Computed values

ordered Hf0.5Ti0.5Fe2 (space group F-43m, #216) by DFT-r2SCAN => optical dielectric constant (real part, 633 nm) -1.6, imaginary part of the dielectric function at 633 nm 33